DFT results

1. WMoO4 in P-6m2, +2% biaxial strain in the (0001) plane: PBE+D3(BJ) a-axis length 2.873 Å, c-axis lattice parameter 9.937 Å, calculated density 8.037 g/cc, average distance from each atom to its closest neighbor 2.056 Å, shortest Mo nearest-neighbour distance 2.052 Å, longest Mo–neighbour distance in the first coordination sphere 2.052 Å